First-principles data

cubic SrTiO3 (Pm-3m) with F on 2.08% of the O sites (1.0×10²¹ cm⁻³), periodic array of neutral dopants, at the undoped r2SCAN lattice, no spin-orbit coupling
functional: r2SCAN meta-GGA
remark: not checked against measurements; forms that distort the whole host were lower
change in VBM energy due to doping, with the host atom cores as reference: -0.059 eV
retained spectral weight at the valence band maximum (VBM): 98 %
proportion of the VBM wavefunction residing on F: 0.1 %
conduction-band shift ΔEc relative to the undoped crystal, aligned at the host cores: 0.078 eV
unfolded spectral weight of the conduction band minimum: 99 %
F character of the CBM: 0.0 %

hexagonal BN, magnesium–nitrogen defect pair (Mg_B–N_B), at the measured lattice, charge +2, spin 1/2, about C1 symmetry, nucleus: N with 3 B at 1.43 to 1.45 Å, 2.4 Å from the atom with the most spin
functional: DD-PBE0 on HSE06 geometries
¹⁴N isotropic hyperfine coupling constant: 7.33 MHz
¹⁴N anisotropic hyperfine constant b (A∥ = a + 2b): 2.65 MHz
e²Qq/h (¹⁴N): 0.26 MHz
net unpaired spin inside the atomic Voronoi polyhedron: 0.043 electrons

O-vacancy center plus extra H in the near-interface region of the SiO2/Si(001) structure, in the silicon, 0.3 Å away from interface 1
functional: r2SCAN meta-GGA
remark: one site in one model; its depth differs with its charge; the same calculation in HSE06 missed its lab check
(+1/0) charge transition level above the Si VBM: 0.42 eV

non-defective Al-O bond near the Al2O3-on-Si(001) interface, 1.8 Å into the amorphous Al2O3 from interface 1, the upper (001) face of Si against Al2O3, total charge 0, reaction: Al-O + H2O → Al-OH + H-O
functional: RPBE
remark: one path at one site in one model; an end point may not be fully relaxed; more than one step, with one saddle converged; not checked against measurements
apparent activation energy relative to the separated neutral site and gas-phase H2O: 1.23 eV

tetragonal (P42/nmc) HfO2 with N on 1.56% and F on 1.56% of the anion sites, σ = 0, Hf32O62NF supercell
functional: HSE06 on r2SCAN+rVV10 geometries
remark: not checked against measurements
highest occupied state relative to that of the ferroelectric Pca2_1 phase (anion alignment): 0.12 eV
anion-aligned conduction band edge, with the polar Pca21 phase's conduction band edge as zero: 0.05 eV

titanium-doped Ga2O3 in the α (R-3c) phase (Ti on 6.25% of Ga sites, 2.6×10²¹ Ti atoms per cm³), q = 0 dopants in a periodic supercell, undoped-host r2SCAN lattice parameters, 1 site symmetry, scalar-relativistic
functional: r2SCAN meta-GGA
remark: not checked against measurements; another form is close in energy, and other methods may prefer it
Ti character of the CBM: 0.8 %
conduction band edge spin splitting (minority minus majority): 0.013 eV

MgAl2O4 spinel (Fd-3m), Pt on Mg's site, with the pure elements as reservoirs
functional: rev-vdW-DF2 with HSE06 band edges
remark: not checked against measurements
E_form (EF at midgap): 8.94 eV
most stable charge state with the Fermi level at midgap: 0.00 e

SiHC(CH3)(NCH3)2 surface species on NiSi(010) with Ni and Si in the outermost layer (axis lengths b < a < c)
functional: rev-vdW-DF2
minimum bond length from adsorbed-species nitrogen to surface silicon: 1.76 Å
minimum bond length from adsorbed-species silicon to surface nickel: 2.29 Å
shortest Si_ads–Si_surf distance: 2.43 Å
longest C-N bond length in the adsorbate: 1.47 Å
adsorbate C–C bond length: 1.53 Å
C-Si bond length of the adsorbed species: 2.04 Å

α-Al2O3 (R-3c), Zn on Al's site next to Zr on Al's site, in its lowest form at each charge
functional: HSE06 hybrid DFT
remark: the supercell may bias an open shell's anisotropy; not checked against measurements
strain derivative of the defect formation energy, dE_f/dε, for biaxial tension in the (001) plane, q = +1, EF at the VBM: -363 meV/%
strain derivative of the defect formation energy for uniaxial stress along [100] (tensile strain positive), charge state +1, EF at the VBM, minimum over defect orientations: -144 meV/%
formation energy change per unit tensile strain under [100] uniaxial stress, highest value over orientations, q = +1, EF at the valence band maximum: -118 meV/%

β-phase Si3N4 (0001) surface with areal densities of 6.0 NH2/nm² and 6.0 NH/nm², band of the wag of NH2 bonded to Hf and Si (mixed with the twist of NH2 bonded to Hf and Si; antisymmetric Si-N stretch of N bonded to Hf and two Si; the 2nd highest in wavenumber of 4 such; one mode per cell) at the reacting site after the step N-H* + HfI4 → N-HfI3* + HI, computational cell 1.5 nm² in area
functional: r2SCAN+rVV10
remark: the product may have lower forms
relative weight of the specified vibration in the band: 34 %

aqueous Y-O scission with H3PO4 as the etching species (YF2(H2O)-OY(OH)2(H2O) cluster for Y2O3), 1 M etchant, 3 more waters treated explicitly, bond from the metal to the incoming group forms first
functional: LC-ωPBE-D3(BJ)/SMD//B3LYP-D4
remark: this method missed its lab check; the change with temperature is unreliable; rough, as its top isn't a saddle; the metal has fewer neighbors than in many solids, so may react far more easily than its film; the metal may hold too few waters; ωB97M-V's barriers on metals are below measured ones; forms with a further bridge, which can be much lower, were left out
log10 of the Eyring rate constant per bond (s⁻¹) at 80 °C and 1 M etchant: 7.2
log10 of the Eyring rate constant per bond (s⁻¹) at 160 °C and 1 M etchant: 8.0

bare (010) β-Ga2O3, C atom (bonded to 2 O and C, and to O of the surface) of intact adsorbed acetic acid, θ = 0.73 nm⁻²
functional: r2SCAN ΔSCF on r2SCAN+rVV10 geometries
remark: its lab check passed, but had no case like this; the surface is metastable, as it has a lower form; at best metastable, as a reacted form is lower; a bond of the surface opens
C 1s core ionization energy (relative to the vacuum level of the surface with no adsorbate, calibrated using one experimental peak): 294.73 eV